First-principles data

Calculations on the reaction O-Cu(hfac)* + H2O → O-Cu(OH)* + Hhfac (co-reactant's ligand exchange; following O-H* + Cu(hfac)2 → O-Cu(hfac)* + Hhfac; the grafted Cu is bonded to one O of the surface) on α-cristobalite SiO2(101) with 4.9 single silanols per nm² (1.63 nm² cell) with rev-vdW-DF2//r²SCAN+rVV10 (remark: not checked against measurements) yield a precursor-state adsorption energy before reaction (negative = bound) of -0.81 eV, a reaction energy ΔE, separated reactants → separated products of 0.82 eV, an energy change from separated reactants to products still adsorbed on the surface of 0.44 eV and a product desorption energy of 0.39 eV.